DFT results

Crystal	Symmetry	Case	Method	Unit-cell parameter a [angstrom]	Average distance from the dopant site to its 4 nearest neighbors [angstrom]	Relative variation of the volume per atom [%]
palladium silicide	Fm-3m, no. 225	Ag incorporated on the Pd sublattice (Ag_Pd), substituted fraction x = 1/16	r2SCAN meta-GGA	5.710	2.539	1.061